Computed values

compound, space group, functional, reflectivity (450 nm) [%], reflectivity (550 nm) [%], reflectivity (633 nm) [%], reflectivity (650 nm) [%]
AuLaBa2, "P4mm, #99", DFT-r2SCAN, 45, 56, 55, 55